| Compound | Space group | Case | Theory | Remark | Result |
|---|---|---|---|---|---|
| Al2CS | P3m1 | - | MACE-MPA-0+D3(BJ) (machine-learned potential) | - | mean atomic volume 15.2 Å³/atom |
| LaMnSi2 | Cmcm | (001) surface, 10.0 Å film | r²SCAN+rVV10 | - | DOS near EF (about ±0.2 eV) 0.439 states/eV per atom; electron spin polarization in an energy window around EF -20.14 %; highest spin moment of any atom 3.165 μ_B |
| Zr2N2ClBr | - | vanadium-on-zirconium substitution (site 1 of 2) in a sheet, site fraction 1/8 | PW91 | - | highest spin moment of any atom 0.797 μ_B |
| rock salt barium monoselenide (001) surface | - | thickness t = 6.6 Å | PBE+rVV10L | doubtful: it includes the strain energy of another functional's geometry | γ_surf 0.37 J/m2 |
| Hf4Zr2AlGa | Pmm2 | - | DFT (LDA) | - | DOS near EF (about ±0.4 eV) 0.904 states/eV per atom; energy of mixing ΔE_mix (reference states: Hf2ZrAl and Hf2ZrGa, both in space group Pmm2) 1.270 meV atom⁻¹ |
| LiSbSe2 | P21/m | - | DFT-r2SCAN | - | formation energy per atom -0.70 eV atom⁻¹ |
| BiSbSTe2 | R3m | freestanding sheet, layer count 2 | HSE06@PBE | doubtful | ionization potential (IP) 4.95 eV |
| AlGa3O6 | R3 | neutral V_{Ga} defect (site 2 of 3), 40-atom host supercell | DFT-PBEsol | - | net spin magnetisation per cell 3 μ_B; highest spin moment of any atom 0.388 μ_B |
| lithium calcium aluminium fluoride (11-20) surface | P312 | thickness t = 7.5 Å | DFT-PBEsol | - | ionization potential (IP) 8.49 eV |
| WMoO4 | - | sheet | DFT-PBEsol | - | electron affinity (EA) 5.34 eV |
| Ge3Si3N8 | P-6 | In substituting for Si, 1 in 6 | DFT-PBEsol | doubtful | net spin magnetisation per cell 0.296 μ_B; highest spin moment of any atom 0.092 μ_B |
| PbInPtNa | F-43m | - | DFT (LDA) | doubtful: it includes the strain energy of another functional's geometry | formation energy per atom -0.23 eV atom⁻¹ |